Relaxed structures from a DFT study of the reaction Rh(C2H4)2(acac)* + O* → Rh(CH3C(O)CHC(CH2)O)(C2H4)2* + OH* on Rh(111) precovered with 7.6 O per nm²

They can include metastable forms and reference structures, such as a clean host or a free molecule. Learned potentials proposed many of the starting structures, and made any amorphous part.

A slab (O12Rh100), relaxed in rev-vdW-DF2 with the first 50 atoms held:
112
Lattice="13.4753 0 0 -6.7377 11.67 0 0 0 25" pbc="T T F"
Rh 0 1.556 6
Rh 2.695 1.556 6
Rh 5.39 1.556 6
Rh 8.085 1.556 6
Rh 10.78 1.556 6
Rh -1.347 3.89 6
Rh 1.348 3.89 6
Rh 4.043 3.89 6
Rh 6.738 3.89 6
Rh 9.433 3.89 6
Rh -2.695 6.224 6
Rh 0 6.224 6
Rh 2.695 6.224 6
Rh 5.39 6.224 6
Rh 8.085 6.224 6
Rh -4.043 8.558 6
Rh -1.347 8.558 6
Rh 1.348 8.558 6
Rh 4.043 8.558 6
Rh 6.738 8.558 6
Rh -5.39 10.892 6
Rh -2.695 10.892 6
Rh 0 10.892 6
Rh 2.695 10.892 6
Rh 5.39 10.892 6
Rh 1.348 0.778 8.2
Rh 4.043 0.778 8.2
Rh 6.738 0.778 8.2
Rh 9.433 0.778 8.2
Rh 12.128 0.778 8.2
Rh 0 3.112 8.2
Rh 2.695 3.112 8.2
Rh 5.39 3.112 8.2
Rh 8.085 3.112 8.2
Rh 10.78 3.112 8.2
Rh -1.347 5.446 8.2
Rh 1.348 5.446 8.2
Rh 4.043 5.446 8.2
Rh 6.738 5.446 8.2
Rh 9.433 5.446 8.2
Rh -2.695 7.78 8.2
Rh 0 7.78 8.2
Rh 2.695 7.78 8.2
Rh 5.39 7.78 8.2
Rh 8.085 7.78 8.2
Rh -4.043 10.114 8.2
Rh -1.347 10.114 8.2
Rh 1.348 10.114 8.2
Rh 4.043 10.114 8.2
Rh 6.738 10.114 8.2
Rh 2.692 0 10.33
Rh 4.042 2.338 10.339
Rh -0.014 4.67 10.343
Rh 5.397 4.668 10.349
Rh -1.336 11.663 10.347
Rh -0.005 0.006 10.379
Rh 8.08 0.015 10.353
Rh 1.329 2.345 10.383
Rh 6.751 2.347 10.383
Rh 9.443 2.345 10.388
Rh 12.109 2.333 10.369
Rh -2.697 4.668 10.413
Rh 2.686 4.674 10.384
Rh 8.094 4.675 10.37
Rh -1.347 6.984 10.377
Rh 1.346 7.013 10.358
Rh 4.043 7.002 10.386
Rh 6.743 7.008 10.375
Rh 9.429 6.993 10.374
Rh -2.7 9.322 10.36
Rh -0.003 9.328 10.369
Rh 2.704 9.343 10.374
Rh 5.395 9.336 10.359
Rh 8.089 9.325 10.378
Rh 4.038 11.658 10.373
Rh 2.725 1.542 12.514
Rh 5.352 1.522 12.515
Rh 4.034 3.827 12.517
Rh 5.359 6.171 12.537
Rh -1.332 8.557 12.528
Rh -5.299 10.934 12.506
Rh -2.687 10.942 12.512
Rh 8.024 1.544 12.634
Rh -1.36 3.879 12.612
Rh 0.018 6.23 12.595
Rh 2.738 6.187 12.645
Rh 1.309 8.556 12.648
Rh 4.114 8.559 12.627
Rh 6.741 8.618 12.638
Rh 5.426 10.847 12.643
Rh -0.093 10.9 12.566
Rh 2.638 10.871 12.648
Rh 0.056 1.523 12.653
Rh 10.797 1.538 12.665
Rh 1.381 3.86 12.662
Rh 6.67 3.865 12.666
Rh 9.474 3.859 12.681
Rh -2.595 6.213 12.687
Rh -3.99 8.616 12.677
Rh 8.088 6.245 12.906
O 9.408 0.768 13.841
O -0.032 3.12 13.849
O 1.325 5.461 13.85
O 2.743 7.78 13.829
O 1.167 10.131 13.847
O 12.187 0.719 13.869
O 8.034 3.078 13.852
O 6.522 5.431 13.9
O 9.586 5.381 13.92
O -2.55 7.856 13.877
O 8.082 7.964 13.915
O 5.395 9.329 13.943
